DFT results

crystal; case; theory; remark; result
amorphous SiO2 with 4.1 × 10¹⁴ Si-CH3 groups/cm²; etch step (*O)3Si(CH3) + HF(g) + NH3(g) → (*O)3SiF + CH4(g) + NH3(g) (HF replacing CH3, with NH3 as the proton's relay), Si site with initial Si-O bond lengths of 1.62, 1.64 and 1.67 Å and Si-C of 1.85 Å, cleavage of the 1.85 Å bond, 1.45 nm² surface cell; HSE06-D3(BJ)//r2SCAN+rVV10; "r2SCAN+rVV10 missed its lab check on barriers; a lower path may exist; may include the release of crowding strain; one patch of a glass that a learned potential made; one site of one small amorphous model"; "activation barrier relative to the adsorbed reactants 2.30 eV; energy of the transition state with respect to the infinitely separated reactants 1.23 eV; reverse activation barrier with respect to the adsorbed final state 3.24 eV"
Si(111), with one H on each top Si atom; etch step (*Si)GeCl3 → *SiCl + GeCl2(g) (GeCl2 leaving), 1.15 nm² cell; rev-vdW-DF2//r2SCAN+rVV10; r2SCAN+rVV10 missed its lab check on barriers; "activation barrier 0.98 eV; reverse activation barrier with respect to the adsorbed final state 0.77 eV"